First-principles data

The (100) surface of Pt4Ni3Sn (I4/mmm) (3.9 Å film) was studied in r2SCAN, where its magnetic moment per atom equals 0.47 μ_B/atom. The (010) surface of barium magnesium sulfide BaMgS2 (Pmmn) (d_slab = 12.5 Å) was studied in r2SCAN, where its theoretical lowest direct band-gap energy E_dir equals 2.449 eV. KAgReBrCl5 (P1) was studied in PBEsol (remark: doubtful), where its reciprocal of the direction-averaged inverse hole effective mass equals 2.400 mₑ. intermetallic CaLa4Ag5(110) (P4/mmm) (d_slab = 10.5 Å) was studied in BEEF-vdW, where its work function φ equals 3.06 eV. The (100) surface of lithium barium gallium phosphide LiBaGaP2 (C2/m) (d_slab = 5.4 Å) was studied in r2SCAN, where its ionization energy equals 3.72 eV. Within PBEsol, intermetallic Zr3Co2PtAl3 (P-62m) is found to have a bulk modulus B of 159 GPa. Bi_Pd× (site 1 of 4) in intermetallic Hf2Pd9Bi (P4/mmm) (pure-element reservoirs, 24-atom supercell) was studied in PBEsol (remark: doubtful: the cell, or its vacuum, may be too small for this result), where its E_f equals 2.54 eV. intermetallic Pd3Au4(010) (Immm) (d_slab = 9.8 Å) was studied in PBEsol, where its mean density of states in a window of roughly ±0.2 eV centred on E_F equals 0.713 states/eV per atom. The (110) surface of rubidium potassium cobalt hydride Rb2KCoH6 (Fm-3m) (d_slab = 11.7 Å) was studied in HSE06, where its ionization energy equals 4.38 eV. Cd_Mg (next to 4 In and 8 Mg) in ordered Mg3In0.5Al0.5 (P4/mmm) (1 of 24 replaced) was studied in r2SCAN, where its mean density of states in a window of roughly ±0.4 eV centred on E_F equals 0.390 states/eV per atom. HfTi2SiO8 (P2/m) was studied in HSE06, where its theoretical widest gap in the density of states around E_F equals 3.326 eV and its theoretical energy of the lowest unoccupied state relative to the highest occupied state equals 3.326 eV. Co substituting for Si (site 7 of 10) in SnGeSi10 (Pmm2) (1 in 20) was studied in PBEsol, where its theoretical energy of the lowest unoccupied state relative to the highest occupied state equals 0.000 eV. The (11-20) surface of cesium manganese bismuth chloride CsMnBiCl6 (P312) (d_slab = 3.4 Å) was studied in r2SCAN, where its magnetic moment per atom equals 0.56 μ_B/atom. intermetallic NbCu2(10-11) (P6/mmm) (d_slab = 10.5 Å) was studied in PBEsol, where its work function φ equals 4.45 eV. Within PBEsol, Ag_Cu in intermetallic CuAl5 (P-3m1) (1 of 4 replaced) is found to have a substitution energy of 0.18 eV. Within HISS, a (001) film of Ni2PtF8 (about 8 Å thick (on the ordered crystal's own axes), with H for the outermost F) is found to have an electron affinity (EA) of 2.84 eV. Bi2Sb2STe5 (Cm) was studied in rev-vdW-DF2, where its formation energy equals -0.21 eV/atom. intermetallic Hf5Ru4In(110) (P4/mmm) (d_slab = 4.5 Å) was studied in r2SCAN+SOC (remark: doubtful), where its mean density of states in a window of roughly ±0.2 eV centred on E_F equals 0.733 states/eV per atom. Within r2SCAN+SOC, Sn_Cu× in intermetallic AuCuIn2Sn4 (P3m1) (32-atom host supercell) is found to have a mean density of states in a window of roughly ±0.4 eV centred on E_F of 0.395 states/eV per atom. Sb_Bi in LiGeBiTe3 (P3m1) (1 of 4 replaced) was studied in HSE06, where its theoretical widest gap in the density of states around E_F equals 1.273 eV and its theoretical energy of the lowest unoccupied state relative to the highest occupied state equals 1.273 eV. Within PBEsol, Ti2CuAl3 (P63/mmc) is found to have a formation energy of -0.39 eV/atom. Within r2SCAN, Cl_S (4-fold site) in vanadium sulfide V3S4 (P6_3/m) (6.25% Cl doping) is found to have a unit-cell parameter a of 9.149 Å, a unit-cell edge length c of 3.222 Å, an average bond length at the dopant site (4 nearest neighbors) of 2.496 Å and a relative variation of the volume per atom of 0.573 %. The (110) surface of HfZrCSi (P4/mmm) (12.5 Å film) was studied in MS-B86bl, where its theoretical bandgap equals 0.00 eV. Within PBEsol, the (010) surface of Rb2AgTaS4 (Fddd) (13.5 Å film) is found to have a surface energy γ of 0.21 J m-2. Br_O (site 1 of 2) in Rh2O3(II)-type Al2O3 (1 of 24 replaced) was studied in HSE06, where its theoretical widest gap in the density of states around E_F equals 3.957 eV, its theoretical energy of the lowest unoccupied state relative to the highest occupied state equals 0.958 eV, its total magnetic moment per cell equals 1 Bohr magnetons and its largest local magnetic moment (spin contribution) equals 0.067 Bohr magnetons. When undoped Al2O3 (phase not stated) is measured, the band gap is 8.9 eV. Within PBEsol, the (100) surface of lead zirconium oxide PbZrO3 (P2_1/c) (d_slab = 13.9 Å) is found to have a surface energy γ of 0.46 J m-2. Within HSE06, Ga substituting for Hg in TlHgAsS3 (Cmce) (1 in 4) (remark: doubtful: it includes the strain energy of another functional's geometry) is found to have a substitution energy of -0.08 eV. Within r2SCAN, intermetallic MnFe5Ni4 (Pmmm) (remark: doubtful) is found to have a bulk modulus B of 173 GPa. intermetallic Ni5Cu7 (P3m1) was studied in PBEsol, where its formation energy equals 0.02 eV/atom. A (100) surface slab of intermetallic NiAu5 (~13 Å slab cut parallel to the {100} planes of the tetragonal parent structure) was studied in HSE06 (remark: doubtful), where its work function φ equals 5.03 eV. Cu_Mg (10-fold site) in intermetallic SrMg5Zn2 (Immm) (1 of 15 replaced) was studied in r2SCAN, where its mean density of states in a window of roughly ±0.4 eV centred on E_F equals 0.454 states/eV per atom. Within LDA, Au_Sc in zircon-type ScVO4 (1 of 6 replaced) is found to have a theoretical energy of the lowest unoccupied state relative to the highest occupied state of 1.047 eV.